Computed values

Task: estimate the TASK result for N-on-O substitution close to the Al2O3/Al0.25Ga0.75N(0001) heterointerface (depth 1.0 Å in the amorphous Al2O3 from interface 1 (Ga-polar (0001) Al0.25Ga0.75N/a-Al2O3), site with 2 Al and 1 Ga neighbours) (remark: one site in one model; the same calculation in HSE06 missed its lab check).
Answer: transition level above valence band of Al0.25Ga0.75N (0/-1) 1.84 eV

Task: estimate the HISS result for interstitial O near SiO2-covered polar faces of Al0.25Ga0.75N (2.4 Å into the Al0.25Ga0.75N from interface 2, the N face, (000-1), of Al0.25Ga0.75N against SiO2, bonded to 2 Al + 2 Ga at charge +2, bonded to 2 Al + 1 Ga at charge -2) (remark: one site in one model; a metastable level in HSE06; includes a wider rearrangement of the stack; the defect moves or rebonds away from this site; its depth differs with its charge; the same calculation in HSE06 missed its lab check).
Answer: transition level above valence band of Al0.25Ga0.75N (+2/+1) 2.06 eV and transition level above valence band of Al0.25Ga0.75N (+1/0) 1.85 eV

Task: estimate the HISS result for an Al vacancy near the interface of Si3N4 on the polar faces of Al0.25Ga0.75N (1.4 Å into the Al0.25Ga0.75N from interface 2, the N face, (000-1), of Al0.25Ga0.75N against Si3N4, at a site bonded to 4 N) (remark: one site in one model; includes a wider rearrangement of the stack; not converged with the cell's size; the same calculation in HSE06 missed its lab check).
Answer: transition level above valence band of Al0.25Ga0.75N (-1/-2) 2.73 eV and transition level above valence band of Al0.25Ga0.75N (-2/-3) 2.74 eV